Crystal; Case; Method; Remark; ¹⁷O quadrupolar coupling constant C_Q [MHz]
amorphous InGaZnO4 of low density (5.53 g/cm³); "O atom (bonded to 2 In and 1 Ga; 3.55 Å from the defect) at an O vacancy holding one H (charge +1; as H on metal; the missing O was bonded to 4 In; nearest metals In at 2.2 Å, In at 2.3 Å, In at 2.5 Å, In at 2.5 Å and Ga at 3.5 Å)"; HSE06 on r2SCAN geometries; "such values missed their lab check; a learned potential made the glass"; 5.64